Calculated properties

C14H16N2S6 (space group No. 2), P = 4 GPa
functional: r2SCAN+D3(BJ)
volume per atom: 9 Å3/atom

Ga4B3As7 (space group No. 160), -1% isotropic strain within the (0001) plane
functional: HSE06 hybrid DFT
strain perpendicular to the (0001) plane: 0.360 %

ScPd2Co (space group P4/mmm)
functional: SCAN+rVV10
calculated bandgap energy: 0.0 eV

Mn2IrZn2PtAl2 (space group No. 115)
functional: HSEsol
DOS within ~0.2 eV of E_F: 0.282 states/eV per atom
near-E_F spin polarization: -16.31 %
highest spin moment of any atom: 4.072 μ_B